Calculated properties

r²SCAN + spin-orbit coupling + Boltzmann transport with a constant relaxation time predicts that ZrMoGe [Pnma] (r2SCAN structure, axes b < a < c) (remark: the same calculation in r2SCAN missed its lab check on Hall coefficients for a constant mean free path; a component's sign depends on the scattering that is assumed) has an ordinary low-field Hall coefficient RH for B ∥ a at 295 K (negative for electrons) of -0.028 ×10⁻¹⁰ m³/C, an initial slope dρ_H/dB of the ordinary Hall resistivity for B ∥ b at 295 K (negative if electron-like) of -6.32 ×10⁻¹⁰ m³/C, a low-field ordinary RH (295 K, H ∥ c) of 0.742 ×10⁻¹⁰ m³/C and a direction-averaged ordinary low-field Hall coefficient RH at 295 K (negative for electrons) of -1.87 ×10⁻¹⁰ m³/C.

LAK on r²SCAN geometries gives an O atom (bonded to 1 In, 2 Ga and 1 Zn; 2.81 Å from the defect) at interstitial H (charge -1; as H on metal; nearest metals Zn at 1.6 Å, In at 1.9 Å, Ga at 2.8 Å, In at 2.9 Å and In at 2.9 Å) in amorphous mixed oxide of indium, gallium and zinc in the atomic proportions 1:2:1 (remark: such values missed their lab check; a learned potential made the glass; usually not the lowest form at this charge; the sign means little, as η is near 1) a ¹⁷O quadrupole coupling constant (C_Q) of -2.26 MHz.

r²SCAN-D4//ωB97X-D3(BJ) predicts that the gas-phase EI fragmentation pathway (SiF3)2O + e⁻ → SiF3OSiF2 + F⁺ + 2e⁻ (parent molecule: hexafluorodisiloxane) (remark: not checked against measurements) has a thermochemical threshold at 0 K of 24.38 eV.

optB88-vdW//r²SCAN+rVV10 predicts that the reaction MoO2Cl2 → MoO2Cl* + Cl* at a full inhibitor layer of 3-hexyne (bound by hexyne → C6H9* + ½ H2; 3.0 per nm²) on bare Pt(111) (1.67 nm² cell) (remark: not checked against measurements; an unconfirmed saddle) has a saddle-point energy relative to the isolated reactants of 1.48 eV, an Ea from the adsorbed state of 2.31 eV and a TS energy on the inhibited surface relative to that on the uninhibited surface, each at its best site of 2.58 eV.

RPBE//rev-vdW-DF2 predicts that ring scission of cyclo[CCCHCHCH]* giving the open chain CCHCHCHC* on Al-terminated Al3Ti(110) (remark: not checked against measurements) has a reaction energy with each species adsorbed separately of 0.61 eV.

LC-ωPBE-D3(BJ)/SMD//B3LYP-D4 gives the solution-phase reaction H2O2 + SiH(GeH3)(SiH3)2 → H2O + Si(OH)(GeH3)(SiH3)2 (solvent: water) (solutes in molecular (undissociated) form, 1 M in pure water, implicit solvation only) (remark: checked against only a few measurements) a Gibbs free energy of reaction at 25 °C of -393.6 kJ/mol.

r2SCAN gives interstitial H next to interstitial H in monoclinic ZrO2 [P21/c] (charge 0, C1 symmetry, local vibrational mode: the 4th highest of 4, mainly a rattling of the whole H2 molecule) a harmonic vibrational wavenumber of 952 cm⁻¹.

LDA predicts that ZrO2 in the tetragonal P42/nmc structure with Ga replacing 6.25% of the cations, charge-balanced by vacancies on 1.56% of the O sites (in-plane cell vectors of the polar phase's (001) plane scaled by 0% biaxial strain, own orientation of lowest energy, one special quasi-random Zr30Ga2O63 cell) (remark: not checked against measurements) has a smallest pseudocubic lattice constant of 5.007 angstrom, a length of the middle pseudocubic axis of 5.011 angstrom and a largest pseudocubic lattice parameter of 5.197 angstrom.

r²SCAN+rVV10//rev-vdW-DF2 gives *Ir(C2H5)F5 → *Ir(C2H4)F5 + *H on the Al/Ir-terminated IrAl(110) facet (remark: the same calculation in rev-vdW-DF2 missed its lab check; the path may rise further; only an estimate, as no saddle converged; further bonds break past the saddle) an ETS − EIS, with the adsorbed reactant as initial state of 0.08 eV.

r²SCAN+rVV10//rev-vdW-DF2 gives Ta(NH)F5(ads) → TaF5(ads) + NH(ads) on ε-TaN(10-11) (N termination) (remark: the same calculation in rev-vdW-DF2 missed its lab check; the barrier may be far too high, as the path may not begin at the reactant's lowest pose) an ETS − EIS, with the adsorbed reactant as initial state of 0.73 eV.

r²SCAN with HSE06 band edges predicts that an interstitial Ar atom (Ar_{i}) in zincblende SiC (remark: the carriers may be the host's own; a lower state may be missing) has a (+1/+2) defect level above the top of the valence band of 1.41 eV, a (+1/+2) defect level below the bottom of the conduction band of 0.81 eV, a (0/+1) defect level above the top of the valence band of 2.14 eV and a (0/+1) defect level below the bottom of the conduction band of 0.09 eV.

r²SCAN+rVV10 gives CF4 on (2×1) Si0.5Ge0.5(100) with the dimer dangling bonds saturated by chlorine, one Cl per dimer atom (not dissociated, surface concentration 0.82E14 cm-2) (remark: one random arrangement of the alloy) a slab deformation energy of 0.00 eV, an adsorbate distortion energy of 0.00 eV, an interaction energy between the distorted adsorbate and distorted surface of -0.16 eV, a non-local dispersion part of the adsorption energy of -0.11 eV, an adsorption ΔZPE of 0.01 eV and a highest harmonic vibrational frequency of the adsorbate of 1240 cm⁻¹.

PBEsol predicts that rutile-structured TiO2 ((111) film clamped to the lattice of SnO2, space group Cc, the ideal rutile cell's axes a ≤ b) (remark: not checked against measurements; undoped rutile TiO2 comes out much too soft) has an average polar displacement of Ti along a of 0.097 angstrom, a polar displacement parallel to b averaged over titanium sites of 0.097 angstrom and an average c-axis polar displacement of titanium atoms of 0.085 angstrom.

B3LYP-D4/C-PCM predicts that the first transition state in the aqueous cleavage of the Ge-Ge bond of GeH2(OH)-GeH3 (a cluster model of germanium) by HF2⁻ (3 further explicit waters, etchant at 1 mol/L, direct path with no adduct; at this point: Ge-F forms and Ge-Ge breaks) (remark: the vibrations don't confirm a saddle) has a length of the Ge–Ge bond to the leaving group of 3.441 angstrom, an imaginary frequency (absolute value) of 28 cm⁻¹, a forming Ge–F bond distance of 1.839 angstrom and an entering group–reaction centre–leaving group angle of 173 °.

optB88-vdW//r²SCAN+rVV10 gives the reaction O-H* + MoCl5 → O-MoCl4* + HCl at a full inhibitor layer of (dimethylamino)trimethylsilane (bound by SiMe3(NMe2) + H* → SiC3H9* + C2H7N; 2.8 per nm²), less one molecule per cell, on amorphous SiO2 with 4.1 OH per nm² (1.45 nm² cell) (remark: not checked against measurements; one patch of a glass that a learned potential made; the slab has a lower form) a saddle-point energy relative to the isolated reactants of 0.12 eV, an Ea from the adsorbed state of 0.98 eV, a TS energy on the inhibited surface relative to that on the uninhibited surface, each at its best site of 0.74 eV and an E(separated products) − E(separated reactants) of 0.11 eV.

r2SCAN gives a free-standing wire, 0.57 nm across and running along [100], of Mo2N [I4_1/amd, No. 141] (modeled as a periodic Mo6N3 cell of 9 atoms) (remark: not checked against measurements; partly reconstructed from the ideal cut; magnetic here, unlike the bulk, perhaps spuriously) an energy per atom relative to the bulk crystal at 0 K of 1.215 eV atom⁻¹ and an effective surface energy γ_eff at 0 K (excess energy per nominal area) of 2.31 J m⁻².